hexagonal CsNaSe (P-6m2, hexagonal), in the unit cell of CsNaS; DFT-PBEsol; computed smallest direct gap: 1.853 eV
monoclinic Sr₂ScSbO₆ (C2/m, monoclinic); MS2; computed smallest direct gap: 4.344 eV
Li2TaNbO6 (Imm2); AM05; computed smallest direct gap: 2.703 eV
cubic Ca₄Sc₆O₁₃ (I-43m, cubic); DFT-HSE06; computed smallest direct gap: 5.181 eV
monoclinic YPb₂BiO₆ (C2/m, monoclinic); r2SCAN+rVV10; computed smallest direct gap: 2.066 eV
Cs2HgPbCl6 (Fm-3m); vdW-DF3-opt1; computed smallest direct gap: 2.064 eV
ZrSnO4 (Cmmm), at 2 GPa; rSCAN; computed smallest direct gap: 2.877 eV
rhombohedral Te₂Se (R3m, rhombohedral), at 1.5 gigapascals; HSE06+D3(BJ); computed smallest direct gap: 0.875 eV